In0.625Ga0.375As0.875P0.125/InxAl1−xAs (x = 0.5), pseudomorphic on InP(001)
functional: HSE06 with spin–orbit coupling
conduction band step from the first layer to the second layer: 0.531 eV
valence band step from the second layer to the first layer: 0.239 eV
calculated bandgap of the first layer: 0.659 eV
calculated bandgap of the second layer: 1.43 eV

Ru(10-10)/CoGa(110)
functional: r2SCAN+rVV10
W_sep: 4.15 J m-2
closest atomic contact across the interface: 2.21 Å
contact potential difference Φ(film) − Φ(substrate): -0.172 eV

monoclinic Sr2BeSi2O7 [C2/c]
functional: r²SCAN
V/N: 12.4 Å^3/atom

Ru2Si on BeTe(110)
functional: r²SCAN
interfacial energy per unit area (γ_int): 0.881 J m-2

Bi2MoO6(100)/SrTiO3(100) interface
functional: r2SCAN+rVV10 with HSE06 band edges
valence band step from the substrate to the film: -0.453 eV
conduction band step from the substrate to the film: -0.743 eV

hexagonal tricopper silicide [P6_3/mmc]
functional: r²SCAN
formation energy from the elements: -0.05 eV per atom
measured: Cu3Si (phase not stated): formation enthalpy = -13.6 kJ/mol

film of MgB2(10-11) on CaO(100)
functional: r2SCAN+rVV10 with HSE06 band edges
remark: this method failed a lab check: a barrier's change between two metals on one substrate
n-type Schottky barrier height: 1.93 eV
p-type Schottky barrier height: 3.38 eV

hexagonal Si3N4(11-20)/AlN(10-10) interface
functional: r2SCAN+rVV10 with HSE06 band edges
valence band step from the substrate to the film: -0.426 eV
conduction band step from the substrate to the film: -0.280 eV